Simulation summary

* TlScS2 (R-3m): r²SCAN hole mass (in the ab plane) 0.80 m_e, hole mass (along c) 0.17 m_e
* Sc₁₀Sn₃Sb₃ (P-62m, no. 189): r²SCAN states at Fermi level with spin-orbit coupling 0.73 per eV per atom
* Ti4C2SbTe (P-6m2): r²SCAN plasma frequency 3.90 eV, rms Fermi velocity 4.20 ×10⁵ m/s, resistivity times mean free path 14.5 ×10⁻¹⁶ Ω m², lowest plasma frequency 3.10 eV, highest plasma frequency 4.25 eV, resistivity times mean free path along best axis 11.8 ×10⁻¹⁶ Ω m²
* Ag₂Bi₂S₃Cl₂ (P-1, no. 2): r²SCAN electron mass (at 5° from c) 0.58 m_e, electron mass (at 4° from the normal to the bc plane) 0.84 m_e, electron mass (at 4° from the normal to the ac plane) 1.9 m_e